Simulation summary

Crystal & Space group & Case & Theory & Remark & Result \\
\hline
silicon dangling bond with two O back-bonds and one Si back-bond near the SiO$_{2}$/Si(111) interface & - & 1.4 Å into the amorphous SiO2 from interface 1, total charge 0, reaction: Si-H + HF → Si-F + H2 & r²SCAN+rVV10 & one path at one site in one model; not checked against measurements & forward barrier height 0.98 eV \\
the reaction CHCCHO* + O* → CHCCO* + OH* on Rh(100) & - & - & harmonic transition-state theory on RPBE//rev-vdW-DF2 & - & log10 of the site-normalized forward rate constant in s⁻¹ at unit coverages, 200 °C 6.1; log10 of the site-normalized forward rate constant in s⁻¹ at unit coverages, 300 °C 7.4; log10 of the site-normalized forward rate constant in s⁻¹ at unit coverages, 400 °C 8.4; base-10 logarithm of the per-site reverse rate constant in s⁻¹ at 300 °C and unit coverages 2.8 \\
sapphire (aluminum(III) oxide) & - & gallium substituting for aluminum next to interstitial oxygen, C1 geometry, q = +1 & PBEsol at r²SCAN's lattice & - & d(O–O) at the defect 1.359 angstrom \\
α-PdCl2(110) & - & reaction Pd* + 2 Cl* + 2 HBr(g) → Pd vacancy + PdBr2(g) + 2 HCl(g) at a top Pd atom (originally bonded to 4 Cl), 1.55 nm² cell & rev-vdW-DF2//r²SCAN+rVV10 & r2SCAN+rVV10 missed its lab check on which materials etch; another spin state is close in energy & energy change of the overall reaction per etched atom 4.03 eV \\
molybdenum monophosphide & No. 187 & free-standing 3.02 nm thick (0001) film, 19 atomic planes, Mo termination on each side, ordered O adsorption on the top surface at 5.5 atoms nm⁻², [11$\bar{2}$0] transport at 300 K & PBEsol + non-self-consistent spin-orbit coupling on rescaled r²SCAN geometries & not checked against measurements & conductance per unit width in the ballistic limit (Fermi energy shifted by -0.2 eV) 20.3 G₀/nm; conductance per unit width in the ballistic limit (Fermi energy shifted by -0.1 eV) 21.4 G₀/nm; conductance per unit width in the ballistic limit (Fermi energy shifted by +0.1 eV) 20.4 G₀/nm; conductance per unit width in the ballistic limit (Fermi energy shifted by +0.2 eV) 19.7 G₀/nm \\
bare θ-TaN(0001), ending in Ta & - & surface Ta atom (bonded to 3 N, and to O of the adsorbate; level with the adsorbate-free surface's top heavy atom; one of 2 alike) beside reacted HCOOH (split into CH2O (on Ta) and O (on Ta)), coverage 1.12 per nm² & PBEsol ΔSCF on r²SCAN+rVV10 geometries & its lab check passed, but had no case like this; the surface is metastable, as it has a lower form; other products may be lower & Ta 4f7/2 CLS relative to the substrate component -0.40 eV \\
tetragonal PbTiO3 & P4mm & interstitial Li & r²SCAN with HSE06 band edges & a lower state may be missing & highest thermodynamically stable charge state 1 e; lowest stable charge state 0.00 e \\
gaseous MgCl(NEtMe) & - & name: chloro(ethylmethylamido)magnesium & G0W0@ωB97X-D3(BJ)//ωB97X-D3(BJ) & not checked against measurements & ionization energy of occupied level 2, counted from the highest, degenerate levels grouped 11.0 eV; ionization energy of occupied level 3, counted from the highest, degenerate levels grouped 11.3 eV; ionization energy of occupied level 4, counted from the highest, degenerate levels grouped 12.4 eV; ionization energy of occupied level 5, counted from the highest, degenerate levels grouped 12.6 eV; ionization energy of occupied level 6, counted from the highest, degenerate levels grouped 13.1 eV; ionization energy of occupied level 7, counted from the highest, degenerate levels grouped 13.9 eV \\
BiSbTe$_{3}$ & No. 10 & silicon at an interstitial site, ordered alloy & HSE & an unsure finite-size correction; a lower state may be missing; spin-orbit coupling matters here, and is left out; a less sure level; this method missed its lab check & E(4+/2+) - E$_{VBM}$ 0.47 eV; E$_{CBM}$ - E(4+/2+) 0.17 eV \\
α-AlF3(01-12) at its sixfold site & - & reaction Al(HCOO)2* + F* → Al vacancy + AlF(HCOO)2(g) at a top Al atom (originally bonded to 6 F), 1.92 nm² cell & r²SCAN+rVV10 & not checked against measurements; a state may be metastable & E$_{des}$ of the etch product 6.86 eV \\
one lead atom on an unsupported 1H-MoTe$_{2}$ monolayer with a pair of tellurium vacancies stacked directly above one another in the two faces & - & - & rev-vdW-DF2 on r²SCAN+rVV10 geometries & not checked against measurements; leaving the opening costs more & cross-layer diffusion barrier starting at the landing site 1.23 eV \\
hydroxylated α-cristobalite SiO$_{2}$(101) (single silanols, 4.9 OH/nm²) & - & reaction O-AlEt(OH)* + H2O → O-Al(OH)2* + C2H6 (co-reactant's ligand exchange; following O-H* + AlEt3 → O-AlEt2* + C2H6 and then O-AlEt2* + H2O → O-AlEt(OH)* + C2H6; the grafted Al is bonded to one O and one OH of the surface), cell area 1.63 nm² & HSE06-D3(BJ)//r²SCAN+rVV10 & - & calculated initial band gap E$_{g}$ of the thin slab with its surface states 5.81 eV; highest occupied orbital energy E$_{HOMO}$ of the unreacted slab (vacuum level at zero) -7.08 eV; energy of the slab's lowest unoccupied state relative to the vacuum level before reaction -1.27 eV; calculated band gap E$_{g}$ of the thin slab with surface states at the transition-state geometry 6.30 eV; calculated energy gap of the reacted thin slab including surface states once any gaseous product has left 7.36 eV; energy of the slab's highest occupied state with respect to vacuum after reaction and desorption of any gaseous byproduct -8.65 eV \\